Simulation summary

## TiPt2CuAl2 (space group P2/m), neutral Al vacancy (next to 2 Al, 2 Cu, 4 Pt and 2 Ti), 36-atom cell
r2SCAN+SOC results
average DOS within approximately ±0.4 eV of the Fermi level: 0.498 states/eV per atom

## CoO4V (space group C2/m, No. 12), (001)-oriented surface, 11.8 Å thick
r2SCAN+rVV10 results
ionization potential (IP): 6.24 eV

## Co12GaGe2Nb8Si (space group P3m1, No. 156)
SG4 results
average DOS within approximately ±0.4 eV of the Fermi level: 1.199 states/eV per atom

## Cs2IrCl4I2 (space group I4/mmm)
r2SCAN results
E_f: -1.31 eV/atom